Computed values

Crystal & Space group & System & Method & Surface energy [J/m2] \\
\hline
ErMgAu & #189 & (21-30)-oriented surface & r2SCAN & 1.23 \\